| crystal | symmetry | theory | result |
|---|---|---|---|
| Ag<sub>7</sub>Al<sub>12</sub>Ca<sub>2</sub> | P-6, No. 174 | r²SCAN | formation energy -0.12 eV/atom |
| InLu<sub>2</sub>Pd<sub>2</sub> | P4/mbm, No. 127 | r²SCAN | volume 20.8 Å³/atom |
| F<sub>6</sub>KOsRb | P312, No. 149 | r²SCAN | cohesive energy with spin-orbit coupling 4.11 eV/atom |
| CuO<sub>4</sub>S | Pban, No. 50 | r2SCAN+rVV10 | magnetic moment 0.00 μB/atom |